crystal	symmetry	method	DOS at E<sub>F</sub> [per eV per atom]
Ag<sub>8</sub>Cu	#12	DFT (r2SCAN)	0.26
Rh<sub>5</sub>Ru<sub>4</sub>	#139	DFT (r2SCAN)	0.90
Mg<sub>9</sub>Sc<sub>2</sub>Sr	#166	DFT (r2SCAN)	0.74
CuMg<sub>3</sub>Y<sub>2</sub>	#166	DFT (r2SCAN)	0.62
MgZr2Al3	R-3m	DFT (r2SCAN)	0.46
Ga<sub>3</sub>V<sub>2</sub>Ti	#65	DFT (r2SCAN)	0.41
Fe<sub>15</sub>Mn	#221	DFT (r2SCAN)	0.52
CoV<sub>7</sub>	#139	DFT (r2SCAN)	0.91
Tm<sub>5</sub>Ge<sub>3</sub>C	#193	DFT (r2SCAN)	0.66
Zn<sub>2</sub>LaCaSi<sub>2</sub>	#164	DFT (r2SCAN)	0.41
La2NiRh3	R-3m	DFT (r2SCAN)	0.52
BaPdAuSn2	P4/nmm	DFT (r2SCAN)	0.49